Simulation summary

## Tl2Ni(SO4)2·6H2O in P21/c
r2SCAN+U results
E_form: -1.3 eV per atom

## tetragonal ScZrPd2 in P4/mmm
DFT (r2SCAN) results
E_form: -0.7 eV per atom